Computed values

We ran SevenNet-l3i5 (machine-learned potential) on TaNb3As2Sb2 in Pmm2 and found that its formation energy from the elements is -0.35 eV atom⁻¹.
We ran PBE on Hf2NbNiSi4 in Pm and found that its formation energy from the elements is -0.54 eV atom⁻¹.